DFT results

formula	space group	case	theory	D(E) averaged from about 0.2 eV below to about 0.2 eV above EF [states/eV per atom]
Zr₃FeCu	C2/m, no. 12	(110) facet, 9.1 Å thick film	LDA	1.102
Mg₄HfAg₅	P4/mmm, no. 123	(101) facet, 9.4 Å thick film	HSE06	0.387
LaYBi	I4/mmm, no. 139	(100) facet, 8.9 Å thick film	HSE06	0.935
WMo₁₀	C2/m, no. 12	(100) facet, 9.5 Å thick film	HSE06	0.596